{"compound": "tetragonal PtAu2Zn", "space_group": "I-4m2", "system": "substitutional Ag impurity at the Pt site (Ag_Pt), 1 in 8", "method": "DFT-PBEsol", "lattice constant a [Å]": 3.983, "lattice constant c [Å]": 7.916, "mean distance from the doped site to its 12 nearest neighbours [Å]": 2.834, "change in volume per atom [%]": 0.393}
{"compound": "tetragonal Mg4CuGa", "space_group": "I422", "system": "substitutional Cd impurity at the Mg site (Cd_Mg), 1 in 16", "method": "r²SCAN+SOC", "density of states within about 0.4 eV of the Fermi level [states/eV per atom]": 0.350}
{"compound": "triclinic Ta2PTe7I2", "space_group": "P1", "system": "close pair", "method": "OFR2", "calculated widest gap near the Fermi level [eV]": 0.405, "calculated gap between filled and empty levels [eV]": 0.405}
{"compound": "SrCu", "system": "(11-20)-cut slab, about 8 Å thick, with Ag for the outermost Cu", "method": "DFT-PBEsol", "calculated band gap [eV]": 0.00}
{"compound": "hexagonal BaCuAs", "space_group": "P63/mmc", "method": "rMS-RPBEl", "density of states within about 0.4 eV of the Fermi level [states/eV per atom]": 0.152}
{"compound": "CaHI", "system": "2D slab", "method": "SCAN", "ionization potential [eV]": 6.81}
{"compound": "orthorhombic NbCoB2(010) slab", "space_group": "Pnma", "system": "6.3 Å film", "method": "DFT-PBEsol", "density of states within about 0.2 eV of the Fermi level [states/eV per atom]": 0.632}
{"compound": "monoclinic Nb2S5", "space_group": "C2/c", "method": "DFT (r2SCAN)", "energy of formation [eV per atom]": -0.89}
{"compound": "rhombohedral Ti2In2N", "space_group": "R-3m", "system": "neutral In-on-Ti antisite defect (In_Ti), 35-atom cell, from the pure elements", "method": "MACE-MPA-0 (machine-learned potential)", "defect formation energy [eV]": 3.52}
{"compound": "tetragonal Au4Ag3Al", "space_group": "P4/mmm", "method": "DFT (r2SCAN)", "lattice constant a [Å]": 2.988, "lattice constant c [Å]": 15.29}
{"compound": "CdI2", "system": "substitutional S impurity at the I site (S_I) in a sheet, 1 in 24", "method": "DFT-PBEsol", "net spin moment of the cell [μB]": 1, "largest spin moment on one atom [μB]": 0.510}
{"compound": "tetragonal Ni2GaO4", "space_group": "I41/amd", "system": "substitutional Pt impurity at the Ni site (Pt_Ni), 1 in 8", "method": "hybrid DFT (HSE06)", "net spin moment of the cell [μB]": 12, "largest spin moment on one atom [μB]": 1.691}
{"compound": "orthorhombic AlInGe2O7", "space_group": "Imma", "method": "DFT (r2SCAN)", "energy of formation [eV per atom]": -2.04}
{"compound": "orthorhombic ordered Cs0.5Rb0.5Mg2Hg2As3", "space_group": "Fmmm", "method": "DFT (r2SCAN)", "calculated band gap [eV]": 0.30}
{"compound": "tetragonal AgBS2", "space_group": "I-42d", "method": "MACE-MPA-0 (machine-learned potential)", "energy of formation [eV per atom]": -0.23}
{"compound": "monoclinic Na2NiPbO4", "space_group": "P2/m", "system": "neutral Pb-on-Ni antisite defect (Pb_Ni), 32-atom cell", "method": "r²SCAN+rVV10", "net spin moment of the cell [μB]": 6, "largest spin moment on one atom [μB]": 1.673}